{"compound": "amorphous indium gallium zinc oxide (In:Ga:Zn = 3:1:1 in atomic ratio) with interstitial hydrogen", "system": "charge -1, as a hydroxyl whose O is bonded to Zn at 2.10 Å, In at 2.30 Å, In at 2.36 Å, with the next O 2.07 Å from H", "method": "r²SCAN", "remark": "a learned potential made the glass; this method's wavenumbers just missed their lab check", "ω(O-H), harmonic stretch [1/cm]": 3447, "O-H bond length [Å]": 0.981, "Bader atomic charge of H [e]": 0.59}
{"compound": "elementary step CH3CH(ad) → CH3(ad) + CH(ad) on HfSi(210) terminated by Si atoms (axis order b < c < a)", "method": "harmonic transition-state theory on r2SCAN+rVV10//rev-vdW-DF2", "remark": "the same calculation in rev-vdW-DF2 missed its lab check on barriers", "log10 of the rate constant of the forward reaction in s⁻¹ at 200 °C": -2.7, "log10 of the rate constant of the forward reaction in s⁻¹ at 300 °C": 0.3, "log10 of the rate constant of the forward reaction in s⁻¹ at 400 °C": 2.4, "log10 of the reverse reaction rate per site in s⁻¹ at unit coverages and 300 °C": 4.1}
{"compound": "nitrided SiO2 on Si(001)", "system": "Si atom (bonded to 4 O at 1.60 to 1.63 Å; bonded to the added O; 2.2 Å into the amorphous SiO2 from the interface) at an N dangling bond (backed by two Si) with O in place of the N (charge 0; 1.9 Å into the amorphous SiO2 from the interface) in a stack", "method": "r2SCAN ΔSCF on HSE06 geometries", "remark": "atoms' shifts narrowly missed their lab check; one small model of the interface; the frozen core made Si's shifts 12% too large in test molecules", "Si 2p core-level shift (CLS) referenced to the same atom in the defect-free cell [eV]": 0.45}
{"compound": "vacant O site in amorphous In–Ga–Zn oxide (In:Ga:Zn = 4:1:1)", "system": "mean over samples", "method": "HSE06 (relaxed in HSE06) + transition-state theory with r2SCAN prefactors", "remark": "a learned potential made the glass; not checked against measurements", "defect diffusivity at 100 °C in charge state +2, as log10(D in cm²/s)": -19.3, "defect diffusivity at 200 °C in charge state +2, as log10(D in cm²/s)": -15.4, "defect diffusivity at 300 °C in charge state +2, as log10(D in cm²/s)": -13.0, "defect diffusivity at 400 °C in charge state +2, as log10(D in cm²/s)": -11.3}
{"compound": "gas-phase reaction Al(EtCp)Cl2 → Al(cyclo[C(CH2)CHCHCHCH])Cl2 + CH3", "method": "PBE0-D3(BJ)", "remark": "not checked against measurements", "enthalpy change for the reaction at 298 K [kJ/mol]": 325.8, "molar reaction entropy at 298 K, 1 bar [J/(mol K)]": 170}
{"compound": "the aqueous cleavage of the Si-O bond of SiH-O at a corner of the cage Si4O6, whose other corners bear H (a cluster model of hydrogen silsesquioxane) by OH⁻", "system": "3 further explicit waters, etchant at 1 mol/L, associative path", "method": "ωB97M-V/C-PCM//B3LYP-D4", "remark": "this method missed its lab check; the change with temperature is unreliable; rough, as its top isn't a saddle", "log10 of the Eyring rate constant per bond (s⁻¹) at 80 °C and 1 M etchant": 4.1}
{"compound": "zincite (zinc(II) oxide)", "system": "B on the Zn site, defect charge +1, concentration 1e20 cm⁻³, carrier-phonon scattering not included", "method": "PBEsol (partly with r2SCAN force constants) + T-matrix and Boltzmann transport", "remark": "the same calculation in r2SCAN missed its lab check on dopants that give free carriers; the defect's scattering is probably a little low", "lattice thermal conductivity perpendicular to the c axis at 300 K [W m⁻¹ K⁻¹]": 33.4, "c-axis lattice thermal conductivity κ_L at 300 K [W m⁻¹ K⁻¹]": 37.1}
{"compound": "sapphire (Al2O3)", "system": "O_i center, charge +2, spin 1, about C1 symmetry, nucleus: Al with 6 O at 1.77 to 1.94 Å, 1.87 Å from the atom with the most spin", "method": "HSE", "remark": "a lower, rearranged state exists; the ground state is unsure; the isotropic part lacks core polarization", "isotropic component of the aluminum-27 hyperfine interaction [MHz]": -11.0, "²⁷Al anisotropic hyperfine constant b (A∥ = a + 2b) [MHz]": 1.52}